GaW4GeC2 (P-6m2) by rSCAN (remark: doubtful: it includes the strain energy of another functional's geometry) => formation enthalpy 0.1 eV per atom
Ni2CuGa4 (I4/mmm) by GGA-PBEsol => formation enthalpy -0.2 eV per atom
AgCuLu4La2 (I4mm) by GGA-PBEsol => formation enthalpy 0.0 eV per atom
Pt2Fe (Immm) by GGA-PBEsol => formation enthalpy -0.2 eV per atom
Al2Si2AsP (Cm) by GGA-PBEsol => formation enthalpy -0.3 eV per atom
AgPdLaCa (F-43m) by r2SCAN-L => formation enthalpy -0.5 eV per atom
HfBaSbP (Cm) by HSE06 => formation enthalpy -1.1 eV per atom
ordered KCaI0.5Br2.5 (Amm2) by SCAN (remark: doubtful: it includes the strain energy of another functional's geometry) => formation enthalpy -2.2 eV per atom
SnAlCu4 (F-43m) by LDA (remark: doubtful: it includes the strain energy of another functional's geometry) => formation enthalpy 0.0 eV per atom
InGa5As6 (P3m1) by MACE-MPA-0+D3(BJ) (machine-learned potential) => formation enthalpy -0.3 eV per atom
ordered AlAs0.2Sb0.8 (R3m) by AM05 (remark: doubtful: it includes the strain energy of another functional's geometry) => formation enthalpy -0.1 eV per atom
Pd2HfLa (P4/mmm) by GGA-PBEsol => formation enthalpy -0.7 eV per atom